First-principles data

| compound | symmetry | case | theory | directionally averaged tensile surface stress [N/m] |
|---|---|---|---|---|
| C4H14MnN8O6 | P-1 | (111) surface plane, top layer H (out of CH3N), then O, a half layer of H, a half layer of H, a half layer of H, O, N, CH2N (out of CH3N) and CH | r²SCAN+rVV10 | 0.2 |